| crystal | space group | system | theory | remark | result |
|---|---|---|---|---|---|
| AlIn2P2Sb | #44 | (001) in-plane biaxial strain of -3%, no out-of-plane cell relaxation | WC | - | energy difference ΔE with respect to the unstrained lattice 22.13 meV atom⁻¹; mean biaxial stress (tension positive) -4.710 GPa |
| lithium silver bismuth oxide LiAgBi2O6 | #155 | - | MACE-MPA-0 (machine-learned potential) | - | elastic constant C44 43.65 GPa; ν_VRH 0.341; polycrystalline P-wave velocity 4.235 km/s; transverse acoustic velocity vT in polycrystalline form 2.080 km/s; θD^el 291.3 K |
| 3R-TaS2 | - | external pressure of 1 GPa | r2SCAN+D3(BJ) | - | lowest zone-centre optic mode frequency (negative when imaginary) 235.7 cm^-1 |
| SnGe | Imm2 | +1% biaxial strain in the (001) plane | revTPSS | - | density of states within about 0.2 eV of the Fermi energy 0.058 states/eV per atom |
| HfV intermetallic | #187 | - | PW91 | - | density of states within about 0.2 eV of the Fermi energy 1.322 states/eV per atom; average Fermi velocity 2.409 10⁵ m/s; electron spin polarization in an energy window around EF 53.66 %; highest spin moment of any atom 1.157 μB |
| ZrGeO4 | P-4m2 | - | DFT (PBEsol) | doubtful | hole effective mass mh* harmonically averaged over directions 1.542 m_e |
| LiFe6In3Sb3 | P-6m2 | - | DFT (PBEsol) | - | calculated energy band gap 0.00 eV |
| cesium copper fluoride Cs2CuF6 | #225 | [111] axis strained uniaxially by -1% | MACE-MPA-0 (machine-learned potential) | - | energy difference ΔE with respect to the unstrained lattice 0.136 meV atom⁻¹; σ (uniaxial, tension positive) -0.198 GPa |